Calculated properties

bare Ni(111) substrate, ordered monolayer of the sulfonic acid C6H6O3S (R-SO3H → RSO3* + ½ H2, R = phenyl), 2-molecule cell, 4.81 molecules/nm² | rev-vdW-DF2 (remark: this kind of calculation missed its lab check; such tilts were far too large) | mean tilt angle θ of the tails relative to the surface normal 0.5 deg